First-principles data

With PBEsol+U, we obtain for Sr2YbMoO6 [P21/c] (remark: without LO-TO splitting) a highest zone-center phonon frequency of 742 cm-1. With DFT (r2SCAN), we obtain for BaBiVO5 [P-1] (remark: without LO-TO splitting) a highest zone-center phonon frequency of 882 cm-1. With DFT (r2SCAN), we obtain for CsPbF3 [R3c] (remark: without LO-TO splitting) a highest zone-center phonon frequency of 410 cm-1. Calculations on In5GaF8 [I-4] with DFT (r2SCAN) (remark: has imaginary modes; without LO-TO splitting) yield a highest zone-center phonon frequency of 612 cm-1. With DFT (r2SCAN), we obtain for Sr4Hf3O10 [Cmce] (remark: has imaginary modes; without LO-TO splitting) a highest zone-center phonon frequency of 824 cm-1. With DFT (r2SCAN), we obtain for Ca3IrN3 [Cmcm] (remark: without LO-TO splitting) a highest zone-center phonon frequency of 764 cm-1. With DFT (r2SCAN), we obtain for YB12 [Fm-3m] (remark: without LO-TO splitting) a highest zone-center phonon frequency of 1048 cm-1. With DFT (r2SCAN), we obtain for D024 ZrPd3 [P63/mmc] (remark: without LO-TO splitting) a highest zone-center phonon frequency of 212 cm-1. With r2SCAN+rVV10, we obtain for SrCuScTe2Se [Cmcm] (remark: without LO-TO splitting) a highest zone-center phonon frequency of 235 cm-1. With DFT (r2SCAN), we obtain for Na2PtO2 [Immm] (remark: without LO-TO splitting) a highest zone-center phonon frequency of 557 cm-1. Calculations on SrRhTeO6 [P312] with DFT (r2SCAN) (remark: without LO-TO splitting) yield a highest zone-center phonon frequency of 682 cm-1. With DFT (r2SCAN), we obtain for La2Mn2O3Se2 [I4/mmm] (remark: without LO-TO splitting) a highest zone-center phonon frequency of 456 cm-1.